Simulation summary

At the B3LYP-D4/C-PCM level, the intermediate minimum on the reaction profile for W–O scission by the F⁻ anion in the water-solvated WO3 model cluster WO2(OH)-OWO2OH (6 further explicit waters, etchant at 1 mol/L, a path on which the metal first binds the new group; at this point: with the bond whole and a new group other than water on the metal) shows a W-O bond distance (bond to the leaving group) of 1.920 Å, a length of the new W-F bond of 2.121 Å and a ∠(new ligand–central atom–leaving group) of 82 °. According to RPBE + transition-state theory with r2SCAN vibrations, the Si vacancy in the terminating Si layer of C11b MoSi2(101) (bulk-terminated, minimum-surface-energy termination) (remark: the same calculation in r2SCAN missed its lab check on pure metals' adatoms; this ideal face wouldn't be stable in equilibrium) has a log10 of the defect diffusion coefficient along [010] in cm²/s at 300 °C of -10.2.